1. Cu10Ge3 (space group C2/m): r²SCAN volume per atom 12 Å3/atom
2. chalcopyrite CuFeS2: r²SCANh computed band gap E_g 1.3 eV [experiment: band gap 0.53 eV (chalcopyrite, 298 K)]